formula, system, functional, remark, result
clean Si0.75Ge0.25(001)-2×1, "gain peak (mostly the Si-H stretch of SiH bonded to three Si) in the infrared difference spectrum (after less before, reacting groups only, field normal to the surface, 20 cm-1 line width) of the step PH3(g) → PH2* + H* (at the two atoms of one dimer (bare Si and bare Si)), 2.4 nm² cell", r2SCAN+rVV10, not checked against measurements; the product may have lower forms, "infrared intensity gained (per cell, as that of one line of the same height) 12 km/mol"
pristine m-ZrO₂(1̄11) surface, "band of the antisymmetric Si-C stretch of CH3 bonded to Si (mixed with the rock of CH3 bonded to Si; 2 modes per cell) at the reacting site after the step SiMe3(NMe2) → SiMe3* + NMe2*, 1.3 nm² cell", PBEsol, such values missed their lab check in r2SCAN+rVV10; the product may have lower forms, harmonic wavenumber (intensity-weighted mean) 658 cm-1